Computed values

LDA predicts that SnGeSe2 (Pmn21) has a Hill shear modulus of 23.31 GPa, a VRH Young's modulus of 58.33 GPa and a VRH Poisson's ratio of 0.251.
SevenNet-0 (machine-learned potential) gives the strontium tantalum titanium oxide Sr2TaTiO6 (Fm-3m, no. 225) a Hill shear modulus of 79.10 GPa, a VRH Young's modulus of 204.3 GPa, an ω_max(Γ) of the simulation cell of 719.8 cm-1, a VRH Poisson's ratio of 0.291, a vL (polycrystal) of 6.466 km s⁻¹ and a transverse sound velocity vt of the polycrystalline aggregate of 3.509 km s⁻¹.
PET-OMat-S (machine-learned potential) gives the tantalum vanadium phosphide TaVP2 (Imm2, no. 44) a Hill shear modulus of 106.6 GPa, a VRH Young's modulus of 266.4 GPa, a VRH Poisson's ratio of 0.250, a vL (polycrystal) of 6.204 km s⁻¹, a transverse sound velocity vt of the polycrystalline aggregate of 3.583 km s⁻¹ and a θD^el of 483.6 K.
PET-OMAD-S (machine-learned potential) gives the yttrium scandium nitride YSc2N3 (I4/mmm, no. 139) a Hill shear modulus of 145.6 GPa, a VRH Young's modulus of 345.1 GPa, an elastic stiffness c11 of 377.8 GPa, an elastic stiffness c12 of 91.12 GPa, an elastic stiffness c13 of 80.43 GPa and an elastic stiffness c33 of 382.9 GPa.
MACE-MPA-0 (machine-learned potential) predicts that Fe2CoNi intermetallic (Pmmm, no. 47) has a Hill shear modulus of 50.36 GPa, a VRH Young's modulus of 135.6 GPa and a VRH Poisson's ratio of 0.346.
PBE gives Al2 As3 Ga2 Sb1 (Pm, no. 6) a Hill shear modulus of 36.80 GPa, a VRH Young's modulus of 91.46 GPa, an ω_max(Γ) of the simulation cell of 343.4 cm-1, a mixing energy relative to GaAlSb2 and GaAlAs2 in the R3m structure of 20.47 meV per atom, a VRH Poisson's ratio of 0.243 and a HV (empirical estimate) of 5.556 GPa.
PET-OMat-S (machine-learned potential) predicts that Al2 Co1 Ni1 Rh2 Ti2 (Cmmm, no. 65) has a Hill shear modulus of 59.83 GPa, a VRH Young's modulus of 160.6 GPa, an ω_max(Γ) of the simulation cell of 388.0 cm-1, a mixing energy relative to Rh2CoNiAl4 and Rh2CoNiTi4 in the P4/mmm structure of -24.95 meV per atom, a VRH Poisson's ratio of 0.342 and a vL (polycrystal) of 5.876 km s⁻¹.
PET-OMAD-S (machine-learned potential) predicts that the scandium zirconium carbide ScZr2C3 (I4/mmm, no. 139) has a Hill shear modulus of 120.5 GPa, a VRH Young's modulus of 302.4 GPa, an elastic stiffness c11 of 358.7 GPa, an elastic stiffness c12 of 163.9 GPa, an elastic stiffness c13 of 94.24 GPa and an elastic stiffness c33 of 424.1 GPa.
PET-MAD-S 1.6 (machine-learned potential) predicts that Zn6SeS2Te3 (P31m) has a Hill shear modulus of 26.78 GPa, a VRH Young's modulus of 69.35 GPa, an ω_max(Γ) of the simulation cell of 296.0 cm-1 and a mixing energy relative to Zn2SeTe and Zn2STe in the P3m1 structure of -0.986 meV per atom.
PET-OMat-S (machine-learned potential) predicts that Al1 B2 In2 Sb5 (C222_1, no. 20) has a Hill shear modulus of 27.43 GPa, a VRH Young's modulus of 70.54 GPa, an ω_max(Γ) of the simulation cell of 490.6 cm-1, a VRH Poisson's ratio of 0.286, a HV (empirical estimate) of 4.142 GPa and a vL (polycrystal) of 4.109 km s⁻¹.
PET-OMat-S (machine-learned potential) predicts that CdMnTe2 (Pmn21) (remark: not the ground state) has a Hill shear modulus of 11.88 GPa and a VRH Young's modulus of 32.19 GPa.
PBE predicts that Bi1 N2 Sb1 Sr6 (Fm-3m, no. 225) has a Hill shear modulus of 37.38 GPa, a VRH Young's modulus of 87.70 GPa, an ω_max(Γ) of the simulation cell of 367.3 cm-1, a mixing energy relative to Sr3NSb and Sr3NBi in the Pm-3m structure of 0.682 meV per atom, a VRH Poisson's ratio of 0.173 and a vL (polycrystal) of 4.299 km s⁻¹.